Simulation summary

DFT-PBEsol gives a neutral tellurium vacancy defect (site 2 of 2) in CrMn2Te6Ti (R3, no. 146) (30-atom host supercell) a N(E) within ~0.4 eV of EF of 0.674 states/eV per atom, a spin polarization ratio near the Fermi energy of 5.78 %, a cell spin magnetic moment of 7.509 Bohr magnetons and a maximum local spin moment of 3.597 Bohr magnetons.
TM gives gold substituting for rhodium in La2NiRh3 (R-3m, no. 166) (1 in every 12 substituted) a N(E) within ~0.4 eV of EF of 0.664 states/eV per atom.
HSE12s gives neutral hydrogen at an interstitial site in AlY2Zn (P4/mmm, no. 123) (32-atom host supercell) a N(E) within ~0.4 eV of EF of 0.456 states/eV per atom.
r²SCAN+rVV10 predicts that Ni substituting for Co in RuCo2CuAl4 (C2/m) (1 in 8) has a N(E) within ~0.4 eV of EF of 0.362 states/eV per atom.
DFT-r2SCAN gives a neutral W vacancy in Ta4WC2N3 (P3m1) (40-atom cell) a N(E) within ~0.4 eV of EF of 0.372 states/eV per atom.
DFT-HSE06 gives arsenic substituting for antimony in PtSbSe (P3m1, no. 156) (1 in every 9 substituted) a N(E) within ~0.4 eV of EF of 0.337 states/eV per atom.
DFT-r2SCAN predicts that fluorine substituting for oxygen (site 3 of 4) in MoO8TiV2 (Cmm2, no. 35) (1 in every 16 substituted) has a N(E) within ~0.4 eV of EF of 0.332 states/eV per atom, a spin polarization ratio near the Fermi energy of 97.54 %, a cell spin magnetic moment of 9 Bohr magnetons and a maximum local spin moment of 1.392 Bohr magnetons.
DFT-HSE06 predicts that CN4Ti8 (R-3m, no. 166) has a N(E) within ~0.4 eV of EF of 0.412 states/eV per atom.
DFT-r2SCAN gives indium substituting for germanium (site 1 of 4) in C2Ge3 (I-4m2, no. 119) (doped with 3.33% indium) a N(E) within ~0.4 eV of EF of 0.080 states/eV per atom.
MS-PBEl predicts that a neutral ruthenium-on-nickel antisite in Al4NiRu3 (I4/mmm, no. 139) (32-atom host supercell) has a N(E) within ~0.4 eV of EF of 0.519 states/eV per atom.
DFT-r2SCAN predicts that Cu substituting for Ni in VNiP (P-62m) (1 in 9) (remark: doubtful: the average over energy may be far from the value at the Fermi level itself, and can even change the other way) has a N(E) within ~0.4 eV of EF of 0.855 states/eV per atom.
rev-vdW-DF2 gives a neutral molybdenum-on-tungsten antisite in Mo5TaW2 (I4/mmm, no. 139) (32-atom host supercell) a N(E) within ~0.4 eV of EF of 0.500 states/eV per atom.